1. HfSeTe (space group P3m1, trigonal), two-dimensional crystal, 3 layers: rev-vdW-DF2 cleavage energy 0.4 J m-2
2. FeSe (space group P4/nmm), sheet, 2 layers: DFT (LDA) (remark: doubtful) cleavage energy 0.4 J m-2
3. TiOCl (space group Pmmn), sheet, 1 layer: rVV10 cleavage energy 0.3 J m-2
4. Ge₂SSe (space group Pmc2₁, orthorhombic), two-dimensional crystal, 2 layers: LDA (VWN) (remark: doubtful: it includes the strain energy of another functional's geometry) cleavage energy 0.4 J m-2
5. Bi₄Sb₂Se₃Te₆ (space group Cm, monoclinic), two-dimensional crystal, 2 layers: PBE+D3(BJ) cleavage energy 0.4 J m-2
6. W₂S₃Se (space group Pmn2₁, orthorhombic), two-dimensional crystal, 1 layer: PBE+D3(BJ) cleavage energy 0.6 J m-2
7. Ga₆TeSe₅ (space group Cm, monoclinic), two-dimensional crystal, 2 layers: PBE+D3(BJ) (remark: doubtful) cleavage energy 0.3 J m-2
8. In3TeSeS (space group Cm), sheet, 1 layer: PBE+D3(BJ) cleavage energy 0.3 J m-2